According to HISS, the neutral oxygen interstitial in IrAgCu2Al4 (space group P3m1) (supercell of 32 atoms) has an electronic DOS in a window of about ±0.4 eV centered on the Fermi energy of 0.206 states/eV per atom.